compound, space group, case, functional, cell parameter a [Å], b lattice parameter [Å], c [Å], average bond length at the dopant site (3 nearest neighbors) [Å], relative change in mean atomic volume [%]
Ta3WS6Te2, P1, "phosphorus-for-sulfur substitution (next to 2 Ta and 1 W), 1 in 24", rVV10, 3.371, 5.907, 13.53, 2.478, -0.336